compound & case & functional & remark & result \\
\hline
bare (100)-oriented copper surface & ordered monolayer of the carboxylic acid C12H25NO2 (R-COOH → RCOO* + ½ H2, R = 11-aminoundecyl), grafting density 5.26 molecules/nm², 2 per simulation cell & r2SCAN+rVV10 on rev-vdW-DF2 geometries & this kind of calculation missed its lab check; such changes were mostly too negative & work function change upon coating -1.82 eV \\
bare (111)-oriented silver surface & ordered monolayer of the phosphonic acid C10H6F17O3P (R-PO(OH)2 → RPO3* + H2, R = 1H,1H,2H,2H-perfluorodecyl), grafting density 2.32 molecules/nm², 1 per simulation cell & r2SCAN+rVV10 on rev-vdW-DF2 geometries & this kind of calculation missed its lab check; such changes were mostly too negative & work function change upon coating 1.91 eV \\
bare (111)-oriented gold surface & ordered monolayer of the phosphonic acid C6H6F9O3P (R-PO(OH)2 → RPO3H* + ½ H2, R = 1H,1H,2H,2H-perfluorohexyl), grafting density 2.29 molecules/nm², 1 per simulation cell & optB88-vdW on rev-vdW-DF2 geometries & this kind of calculation missed its lab check; such changes were mostly too negative; noisy by about 0.05 eV; without the herringbone reconstruction & work function change upon coating 0.73 eV \\
bare tetragonal SrTiO3(001), TiO2-ended & ordered monolayer of the amine C4H11N (R-NH2 → RNH2*, R = butyl), grafting density 3.3 molecules/nm², 1 per simulation cell & BEEF-vdW on rev-vdW-DF2 geometries & this kind of calculation missed its lab check; such changes were mostly too negative & work function change upon coating (vacuum level shift, no band bending) -2.12 eV \\
bare (110)-oriented tungsten surface & ordered monolayer of the carboxylic acid C12H24O2 (R-COOH → RCOO* + ½ H2, R = undecyl), grafting density 4.72 molecules/nm², 1 per simulation cell & BEEF-vdW on rev-vdW-DF2 geometries & this kind of calculation missed its lab check; such changes were mostly too negative; a carboxylate has bent over, and binds through its carbon too & work function change upon coating -0.97 eV \\
bare (110)-oriented tantalum surface & ordered monolayer of the carboxylic acid C3H6O2 (R-COOH → RCOO* + ½ H2, R = ethyl), grafting density 4.35 molecules/nm², 1 per simulation cell & optB88-vdW on rev-vdW-DF2 geometries & this kind of calculation missed its lab check; such changes were mostly too negative; noisy by about 0.05 eV; a carboxylate has bent over, and binds through its carbon too & work function change upon coating -1.55 eV \\
clean (1-102) facet of α-phase Al2O3 & ordered monolayer of the sulfonic acid C10H5F17O3S (R-SO3H → RSO3* + H*, R = 1H,1H,2H,2H-perfluorodecyl, H* on a surface anion), grafting density 2.74 molecules/nm², 2 per simulation cell & optB88-vdW on rev-vdW-DF2 geometries & this kind of calculation missed its lab check; such changes were mostly too negative & work function change upon coating (vacuum level shift, no band bending) 0.19 eV \\
bare (111)-oriented nickel surface & ordered monolayer of the carboxylic acid C3H6O2 (R-COOH → RCOO* + ½ H2, R = ethyl), grafting density 3.85 molecules/nm², 1 per simulation cell & rev-vdW-DF2 & this kind of calculation missed its lab check; such changes were mostly too negative & work function change upon coating -1.40 eV \\
pristine NiAl(110) & ordered monolayer of the thiol C11H24S (R-SH → RS* + ½ H2, R = undecyl), grafting density 3.46 molecules/nm², 2 per simulation cell & BEEF-vdW on rev-vdW-DF2 geometries & this kind of calculation missed its lab check; such changes were mostly too negative & work function change upon coating -0.98 eV \\
bare WC(0001), ending in W & ordered monolayer of the amine C8H19N (R-NH2 → RNH2*, R = octyl), grafting density 5.47 molecules/nm², 2 per simulation cell & BEEF-vdW on rev-vdW-DF2 geometries & this kind of calculation missed its lab check; such changes were mostly too negative & work function change upon coating -3.02 eV \\